{"compound": "Ga2In6Te3Se3S2", "space_group": "Cm, monoclinic", "method": "PBEsol+D3", "remark": "doubtful: it includes the strain energy of another functional's geometry", "energy relative to the composition-weighted average of In3GaSe3S and In3GaTe3S in their R3m forms [meV atom⁻¹]": 5.789}
{"compound": "Ga2In6Te5SeS2", "space_group": "Cm, monoclinic", "method": "rev-vdW-DF2", "energy relative to the composition-weighted average of In3GaSe3S and In3GaTe3S in their R3m forms [meV atom⁻¹]": 12.66}